compound; space group; system; theory; remark; defect formation enthalpy ΔH_f [eV]
Al3Ru2; I4/mmm, No. 139; neutral Al_Ru defect, supercell of 25 atoms, under aluminum-rich conditions; optB88-vdW; doubtful: it includes the strain energy of another functional's geometry; 0.1
Mg4O5Zn; R-3m, No. 166; neutral V_O defect (site 2 of 3), 40 atoms per supercell, pure elements as reference; LDA; doubtful: it includes the strain energy of another functional's geometry; 7.4
BiGeSb3Te7; P3m1, No. 156; neutral V_Sb defect (site 2 of 3), 36 atoms per supercell, pure elements as reference; MACE-MPA-0 (machine-learned potential); doubtful: it includes the strain energy of another functional's geometry; 0.8
AlGa6O12Sc; P1, No. 1; neutral Sc_Ga defect (site 1 of 6), 40 atoms per supercell, pure elements as reference; PBEsol; doubtful: it includes the strain energy of another functional's geometry; -4.3
1T-HfS2; P-3m1, No. 164; neutral V_S defect, supercell of 27 atoms, under hafnium-rich conditions; r2SCAN+rVV10; doubtful: it includes the strain energy of another functional's geometry; 1.7
CuAu-ordered Ga2SbAs; P-4m2; neutral Sb vacancy, 32-atom cell, from the pure elements; PBE; -; 2.3
GeO4Si; Cmmm, No. 65; neutral V_O defect (next to 2 Ge and 1 Si), 24 atoms per supercell, pure elements as reference; MACE-MPA-0 (machine-learned potential); -; 5.1
MgCd2ZnS4; Pm; neutral S interstitial, under -1.2% of biaxial strain in the (001) plane ({10-10} on the underlying hexagonal axes), 32-atom cell, from the pure elements; PBEsol; -; 0.9
BiGa2Se4; P4/nnc, No. 126; neutral Cu_i defect, 28 atoms per supercell, pure elements as reference; rev-vdW-DF2; doubtful: it includes the strain energy of another functional's geometry; 1.4
HfSe6Sr; -; neutral V_Se defect (13-fold site) in a sheet, 32 atoms per supercell, pure elements as reference; PET-MAD-S 1.6 (machine-learned potential); -; 1.6
GaAlPSb; R3m; neutral Ga vacancy, 28-atom cell, from the pure elements; PBE; -; 1.6
shandite Co3InS2Sn; -; neutral Co_In defect, 28 atoms per supercell, pure elements as reference; PBE; doubtful: it includes the strain energy of another functional's geometry; 2.4